First-principles data

Q: What does DFT-PBEsol give for Sc6CoIr3Sn2 (I4mm)?
A: The magnetic moment is 0.03 μB per atom.

Task: estimate the hybrid DFT (HSE06) result for CrNi5 (P-62m).
Answer: magnetic moment 1.29 μB per atom

Task: estimate the MS1 result for orthorhombic FeNO2F6 (Cmmm) (at 6 GPa).
Answer: magnetic moment 0.30 μB per atom

Task: estimate the PBEsol+SOC result for cubic Sm2Rh6BC (Fm-3m).
Answer: magnetic moment 0.98 μB per atom

Task: estimate the r2SCAN+rVV10 result for cubic NbNiCo4 (F-43m).
Answer: magnetic moment 1.03 μB per atom

Task: estimate the DFT (r2SCAN) result for hexagonal TaTi2N3 (P6_3mc) (at the lattice parameters of TaW2N3).
Answer: magnetic moment 0.18 μB per atom

Q: What does DFT-PBEsol give for tetragonal Fe4Ag5 (I4/mmm)?
A: The magnetic moment is 1.17 μB per atom.

Q: What does PBEsol+U give for tetragonal Fr2MoOCl5 (I4mm)?
A: The magnetic moment is 0.11 μB per atom.

Q: What does PBEsol+U give for NaTbO2 (I41/amd) (+0.5% biaxial strain in the (001) plane)?
A: The magnetic moment is 1.50 μB per atom.

Task: estimate the optPBE-vdW result for CrCuTe4 (P2/m) (on the lattice of CrAuTe4).
Answer: magnetic moment 0.46 μB per atom

Q: What does LDA+SOC give for Ti3Mg2 (R-3m) (-0.8% biaxial strain in the (0001) plane)?
A: The magnetic moment is 0.35 μB per atom.

Q: What does DFT (r2SCAN) give for orthorhombic Ni5Si (Cmmm)?
A: The magnetic moment is 0.31 μB per atom.

Q: What does optB86b-vdW+U give for FrMnBr2Cl (Cmcm) (remark: not the ground state)?
A: The magnetic moment is 1.00 μB per atom.

Q: What does HSE06+D3(BJ) give for trigonal V2TiS5Te (P3m1)?
A: The magnetic moment is 0.23 μB per atom.

Q: What does DFT (LDA) give for tetragonal YMn2Pb2 (I4/mmm) (remark: not the ground state)?
A: The magnetic moment is 0.87 μB per atom.

Task: estimate the DFT (r2SCAN) result for cubic VCu3 (Pm-3m) (at the lattice parameters of VIr3).
Answer: magnetic moment 0.86 μB per atom

Task: estimate the hybrid DFT (HSE06) result for cubic VRh (Pm-3m) (at the lattice parameters of VCo).
Answer: magnetic moment 1.00 μB per atom

Q: What does hybrid DFT (HSE06) give for Rh4Fe (I4/m) (remark: not the ground state)?
A: The magnetic moment is 1.01 μB per atom.

Task: estimate the DFT-PBEsol result for spinel MgV2O4 (Fd-3m) (remark: not the ground state).
Answer: magnetic moment 0.54 μB per atom

Q: What does DFT (r2SCAN) give for stannite-type Cu2CoGeSe4?
A: The magnetic moment is 0.00 μB per atom.

Task: estimate the BLYP result for rhombohedral MnVF6 (R-3).
Answer: magnetic moment 0.75 μB per atom

Task: estimate the hybrid DFT (HSE06) result for CrRh4CuGa2 (P4/mmm).
Answer: magnetic moment 0.00 μB per atom

In experiments on FeCo2Ga (Fm-3m), the saturation moment per atom is 1.29 μB.
Task: estimate the HISS result for FeCo2Ga (Fm-3m).
Answer: magnetic moment 1.63 μB per atom

Task: estimate the TM result for cubic MnNi7 (Fm-3m) ((001)-plane biaxial strain: -1.5%).
Answer: magnetic moment 0.98 μB per atom

Task: estimate the DFT (r2SCAN) result for tetragonal Ba2Au2CoO2Se2 (I4/mmm) (at the lattice parameters of Ba2Ag2CoO2Se2) (remark: doubtful: a control may not isolate what it is meant to, or may not be quite as described).
Answer: magnetic moment 0.32 μB per atom

Q: What does SOGGA11 give for monoclinic BaSr2NiO4 (C2/c) (at 2.5 GPa)?
A: The magnetic moment is 0.25 μB per atom.

Q: What does DFT-PBEsol give for monoclinic Cu3InFe2S6 (C2) (remark: not the ground state)?
A: The magnetic moment is 0.59 μB per atom.

Task: estimate the DFT-PBEsol result for rhombohedral caesium hexafluoroosmate(V) (R-3) (-1.5% axial strain in the [1-100] direction).
Answer: magnetic moment 0.38 μB per atom

Q: What does LAK give for CaHgNi4 (F-43m)?
A: The magnetic moment is 0.26 μB per atom.

Q: What does r2SCAN+rVV10 give for rhombohedral CaMnF6 (R-3m)?
A: The magnetic moment is 0.38 μB per atom.

Q: What does DFT (r2SCAN) give for orthorhombic Sc2TiCu3 (Cmmm)?
A: The magnetic moment is 0.21 μB per atom.

Q: What does DFT (r2SCAN) give for tetragonal Fe2AlGe (P4/mmm)?
A: The magnetic moment is 0.08 μB per atom.